Task: estimate the rVV10 result for monoclinic MnGeI4 (C2/m).
Answer: formation energy -0.72 eV/atom